According to HSE06 ΔSCF on r2SCAN geometries, Ti incorporated on the Mo sublattice (Ti(Mo)) in 2H-MoS₂ (space group P6₃/mmc, #194) (2H polytype, at the measured lattice, charge -2, atom: Mo with 6 S at 2.39 to 2.41 Å, 3.2 Å from the defect) (remark: such values missed their lab check, which had only other elements) has a Mo 3d core-electron binding energy shift (ΔCEBE) relative to the pristine lattice of -1.02 eV.